GGA-PBE run on monoclinic PtNiGe₂ [P2₁/m], biaxially strained by +1% in the (001) plane finished: distance from Ge to its farthest first-shell neighbor = 2.897 Å, lattice strain Δd/d0 of the (001) planes = -1.113 %
GGA-PBE run on orthorhombic Ge₂SiN₄ [Imma] finished: distance from Ge to its farthest first-shell neighbor = 2.004 Å